| compound | symmetry | case | theory | result |
|---|---|---|---|---|
| orthorhombic BaSi2O5 | - | O(1s) photoemission peak, reference: IrO2, in space group 136 | DFT-r2SCAN | binding energy with respect to the top of the valence band 529.21 eV; core-level binding energy shift -0.79 eV; initial-state core-level shift -3.72 eV; screening contribution to ΔEB 2.93 eV |
| 6R-TaSe2 | R3m | - | r²SCAN+rVV10 | shortest Ta–Se distance 2.59 Å |